When Pt3Ca on amorphous ZrO2 is calculated with r²SCAN with HSE06 band edges (remark: a learned potential made the glass; doubtful), the p-type SBH is 3.78 eV.
We ran r²SCAN+rVV10 with HSE06 band edges on V2AlC(0001) (P63/mmc) on PbS(100) (Fm-3m) (remark: this method failed a lab check: a barrier's change between two metals on one substrate) and found that its p-type SBH is 0.164 eV.
We ran r²SCAN with hybrid band edges on the HfSiO4/GaN insulator-semiconductor interface (remark: a learned potential made the glass) and found that its valence-band offset (semiconductor minus the insulator) is 1.49 eV.
When the BaO/GaN insulator-semiconductor interface is calculated with r²SCAN with hybrid band edges (remark: a learned potential made the glass), the valence-band offset (semiconductor minus the insulator) is -0.112 eV.
When Fe3Ca on amorphous ZrO2 is calculated with r²SCAN with HSE06 band edges (remark: a learned potential made the glass; doubtful), the p-type SBH is 4.38 eV.
When a film of Mg3Bi on SiO2 is calculated with r²SCAN with HSE06 band edges (remark: a learned potential made the glass; doubtful), the p-type SBH is 5.95 eV.
When I4/mmm Pt2Si(101) on I4/mmm Bi2O2Te(101) is calculated with r²SCAN+rVV10 with HSE06 band edges (remark: this method failed a lab check: a barrier's change between two metals on one substrate), the p-type SBH is 0.555 eV.
When PtZr on amorphous ZrO2 is calculated with r²SCAN with HSE06 band edges (remark: a learned potential made the glass; doubtful), the p-type SBH is 4.09 eV.
When a film of Ir on SiO2 is calculated with r²SCAN with HSE06 band edges (remark: a learned potential made the glass; doubtful), the p-type SBH is 4.35 eV.
We ran r²SCAN with HSE06 band edges on a film of CaIr on HfO2 (remark: a learned potential made the glass; doubtful) and found that its p-type SBH is 4.51 eV.
We ran r²SCAN with HSE06 band edges on HfSr on amorphous HfO2 (remark: a learned potential made the glass; doubtful) and found that its p-type SBH is 4.55 eV.
We ran r²SCAN with HSE06 band edges on a film of Zr3Pb on Al2O3 (remark: a learned potential made the glass; doubtful) and found that its p-type SBH is 4.53 eV.
We ran r²SCAN+rVV10 with HSE06 band edges on Ti3AlN(100) (Pm-3m) on TlBiS2(0001) (R-3m), coincidence cell 2 (remark: this method failed a lab check: a barrier's change between two metals on one substrate) and found that its p-type SBH is 0.997 eV.
We ran r²SCAN with HSE06 band edges on Pd on amorphous SiO2 (remark: a learned potential made the glass; doubtful) and found that its p-type SBH is 4.41 eV.
We ran r²SCAN+rVV10 with HSE06 band edges on ZrSi2(010) (Cmcm) on CsPbBr3(100) (Pm-3m) (remark: this method failed a lab check: a barrier's change between two metals on one substrate) and found that its p-type SBH is 0.758 eV.
We ran r²SCAN with hybrid band edges on the Mg0.6Al0.4O1.2/4H-SiC insulator-semiconductor interface (remark: a learned potential made the glass) and found that its valence-band offset (semiconductor minus the insulator) is 2.84 eV.
When TiSi2(021) (Cmcm) on Bi2GeTe4(0001) (R-3m) is calculated with r²SCAN+rVV10 with HSE06 band edges (remark: this method failed a lab check: a barrier's change between two metals on one substrate), the p-type SBH is 0.640 eV.
We ran r²SCAN with HSE06 band edges on a film of Y on Al2O3 (remark: a learned potential made the glass; doubtful) and found that its p-type SBH is 4.89 eV.
When a film of Y3Hf on ZrO2 is calculated with r²SCAN with HSE06 band edges (remark: a learned potential made the glass; doubtful), the p-type SBH is 4.33 eV.
When a film of Sn3Mo on ZrO2 is calculated with r²SCAN with HSE06 band edges (remark: a learned potential made the glass; doubtful), the p-type SBH is 3.61 eV.
We ran r²SCAN with HSE06 band edges on a film of PtTa on Al2O3 (remark: a learned potential made the glass; doubtful) and found that its p-type SBH is 4.07 eV.
We ran r²SCAN with HSE06 band edges on a film of CaNb on HfO2 (remark: a learned potential made the glass; doubtful) and found that its p-type SBH is 4.63 eV.
When a film of AgTi on HfO2 is calculated with r²SCAN with HSE06 band edges (remark: a learned potential made the glass; doubtful), the p-type SBH is 4.27 eV.
We ran r²SCAN with HSE06 band edges on a film of AuMn on HfO2 (remark: a learned potential made the glass; doubtful) and found that its p-type SBH is 3.35 eV.
We ran r²SCAN with HSE06 band edges on a film of FeSc on Al2O3 (remark: a learned potential made the glass; doubtful) and found that its p-type SBH is 4.90 eV.
When a film of Lu on HfSiO4 is calculated with r²SCAN with HSE06 band edges (remark: a learned potential made the glass; doubtful), the p-type SBH is 5.03 eV.
When a film of AlCu on SiO2 is calculated with r²SCAN with HSE06 band edges (remark: a learned potential made the glass; doubtful), the p-type SBH is 5.12 eV.
When the Hf2La2O7/GaN insulator-semiconductor interface is calculated with r²SCAN with hybrid band edges (remark: a learned potential made the glass), the valence-band offset (semiconductor minus the insulator) is 0.696 eV.
We ran r²SCAN with HSE06 band edges on a film of Nb3Au on HfO2 (remark: a learned potential made the glass; doubtful) and found that its p-type SBH is 4.02 eV.
When a film of CrW on ZrO2 is calculated with r²SCAN with HSE06 band edges (remark: a learned potential made the glass; doubtful), the p-type SBH is 3.79 eV.
We ran r²SCAN with hybrid band edges on the PrYO3/4H-SiC insulator-semiconductor interface (remark: a learned potential made the glass; 4f levels left out) and found that its valence-band offset (semiconductor minus the insulator) is 2.16 eV.
When a film of Ru on Al2O3 is calculated with r²SCAN with HSE06 band edges (remark: a learned potential made the glass; doubtful), the p-type SBH is 3.82 eV.